{"formula": "slab model of the monoclinic Hf0.5Zr0.5O2 (-111) surface (P21/c, free-standing, 5 cation layers)", "case": "Hf and Zr planes interleaved one by one, top and bottom faces each gaining 4 O as peroxide per 44 Å² cell", "xc": "r²SCAN+rVV10", "remark": "not checked against measurements; the k-mesh can miss a band edge", "electron affinity (from the bulk band edge, face with the higher vacuum level) [eV]": 4.63, "electron affinity (from the bulk band edge, face with the lower vacuum level) [eV]": 4.58}
{"formula": "amorphous InGaZnO4 quenched at 3 K/ps", "case": "24 Ga atoms, no defects, quench #2", "xc": "DFT (r2SCAN)", "remark": "not checked against measurements; a learned potential made the glass", "standard deviation over atoms of the initial-state Ga 1s shift [eV]": 0.20, "lowest initial-state Ga 1s binding-energy shift (relative to their mean) [eV]": -0.36, "highest initial-state Ga 1s binding-energy shift (relative to their mean) [eV]": 0.45}
{"formula": "aqueous cleavage of the Si-B bond of Si(OH)3-BH3⁻ (a cluster model of boron-doped silicon) by OH⁻", "case": "3 further explicit waters, etchant at 1 mol/L, an alternative to the lowest path found, dissociative path", "xc": "r²SCAN-D4/SMD//B3LYP-D4", "remark": "this method missed its lab check; continuum solvation is poor at so high a charge", "Gibbs energy barrier at 25 °C (largest rise from the reactants or any minimum reached first) [kJ/mol]": 131.8}
{"formula": "gas-phase SiH2FI fragmenting into SiHFI and atomic hydrogen", "xc": "B2GP-PLYP-D3(BJ)//ωB97X-D3(BJ)", "remark": "not checked against measurements", "bond dissociation energy at 0 K [eV]": 3.78}
{"formula": "an isolated pair of neutral Zr and Hg atoms", "case": "lowest electronic state found, classical scattering by the repulsive part of the potential, by centre-of-mass energy", "xc": "scalar-relativistic Hartree-Fock", "remark": "not checked against measurements", "momentum-transfer cross section (at 100 eV) [Å²]": 5.49, "momentum-transfer cross section (at 300 eV) [Å²]": 3.50, "momentum-transfer cross section (at 1000 eV) [Å²]": 2.03, "momentum-transfer cross section (at 3000 eV) [Å²]": 1.12}
{"formula": "a-SiO2 with a surface OH coverage of 4.1 per nm²", "case": "reaction O-H* + SiH2I2 → O-SiHI2* + H2, cell footprint 1.45 nm², gas pressure set to 10 Pa", "xc": "transition-state theory on optB88-vdW//r²SCAN+rVV10", "remark": "r2SCAN+rVV10 missed its lab check on sticking probabilities; one patch of a glass that a learned potential made; the slab has a lower form; with estimated vibrations", "log10 of the net rate per site in s⁻¹, ignoring competing reactions (150 °C)": -7.5, "log10 of the net rate per site in s⁻¹, ignoring competing reactions (250 °C)": -6.3, "log10 of the net rate per site in s⁻¹, ignoring competing reactions (350 °C)": -5.5, "log10 of the net rate per site in s⁻¹, ignoring competing reactions (450 °C)": -4.8}
{"formula": "Au (gold)", "sg": "#225", "case": "impurity-diffusion jump of one silver atom into a neighboring gold vacancy, jump distance 2.92 Å, fractional displacement (0, 0.5, 0.5)", "xc": "RPBE", "remark": "not checked against measurements", "energy barrier [eV]": 0.45}
{"formula": "bare Si(001)-2×1", "case": "band of the bend of GeH bonded to three Si (2 modes per cell) at the reacting site after the step GeH4(g) → GeH3* + H* (at neighbouring atoms of two dimers in one row (bare Ge and bare Ge)), 2.4 nm² surface cell", "xc": "DFT (PBEsol)", "remark": "not checked against measurements; the product may have lower forms; rough, from few k-points", "infrared intensity (per cell, summed over both in-plane directions) [km/mol]": 410}
{"formula": "non-crystalline In–Ga–Zn oxide with [In]:[Ga]:[Zn] = 1:1:4", "case": "O atom (bonded to 1 In, 1 Ga and 1 Zn; 3.84 Å from the defect) at interstitial H (charge +1; as a hydroxyl; nearest metals Ga at 2.4 Å, Zn at 2.6 Å, In at 2.6 Å, Ga at 3.1 Å and Ga at 3.5 Å)", "xc": "DFT (r2SCAN)", "remark": "such values missed their lab check; a learned potential made the glass", "quadrupole coupling C_Q of ¹⁷O [MHz]": 5.27, "field-gradient asymmetry η": 0.53}
{"formula": "dissociation of adsorbed cyclo[CH2CHCHCHCHCH] into adsorbed C6H6 and H on the Rh(211) surface", "xc": "harmonic transition-state theory on r²SCAN+rVV10//rev-vdW-DF2", "remark": "the same calculation in rev-vdW-DF2 missed its lab check on barriers; the slab's lower magnetic state isn't used", "log10 of the forward rate constant in s⁻¹ (200 °C)": 10.5, "log10 of the forward rate constant in s⁻¹ (300 °C)": 10.9, "log10 of the forward rate constant in s⁻¹ (400 °C)": 11.3, "log10 of the backward rate constant in s⁻¹ (300 °C, per site at unit coverages)": 3.6}
{"formula": "the gas-phase ion-pair formation e⁻ + TaMeCl3 → TaMeCl2⁺ + Cl⁻ + e⁻", "xc": "B2GP-PLYP-D3(BJ)//ωB97X-D3(BJ)", "remark": "not checked against measurements", "thermochemical threshold energy at 0 K [eV]": 8.24}
{"formula": "rutile NbO2", "sg": "P42/mnm", "case": "r2SCAN structure", "xc": "hybrid DFT (HSE06)", "remark": "the lattice has imaginary phonons at 295 K in one or more functionals", "mean Fermi velocity [×10⁵ m/s]": 6.54}
{"formula": "hydrogenation of the surface acac ligand to Hacac* by NH3*, leaving NH2*, on Ru(10-15)", "case": "Hacac: acetylacetone (enol), acac: acetylacetonate", "xc": "r²SCAN+rVV10//rev-vdW-DF2", "remark": "not checked against measurements", "reaction energy (each species adsorbed separately) [eV]": 0.02}
{"formula": "WC (tungsten monocarbide)", "sg": "#187", "case": "Si diffusion via vacancies, substitutional on the C site, paired with V_C", "xc": "DFT (r2SCAN)", "remark": "this method missed its lab check", "activation energy of diffusion at a fixed vacancy concentration [eV]": 3.47}
{"formula": "non-crystalline In–Ga–Zn oxide with [In]:[Ga]:[Zn] = 2:1:1", "case": "O atom (bonded to 3 In and 1 Zn at 1.96 to 2.26 Å), no defects, quench #2", "xc": "HSE06 on r²SCAN geometries", "remark": "such values missed their lab check; a learned potential made the glass", "quadrupole coupling C_Q of ¹⁷O [MHz]": 2.32}
{"formula": "amorphous Si3N4 with 4.3 NH2 and 4.3 NH per nm²", "case": "RuO4 adsorbed on a full inhibitor layer of 1,2,4-triazole (bound by triazole + NH2* → C2H2N3* + NH3; 3.4 per nm²), less one molecule per cell,, 1.16 nm² cell, gas at 10 Pa", "xc": "transition-state theory on rev-vdW-DF2//r²SCAN+rVV10", "remark": "not checked against measurements; one patch of a glass that a learned potential made; the slab has a lower form; with estimated vibrations", "log10 of the equilibrium fractional coverage by the intact molecule, ignoring reactions (250 °C)": -7.2}